Ni2TeCS2 in P21 was studied in DFT (PBE), where its volume per atom equals 16 Å3/atom.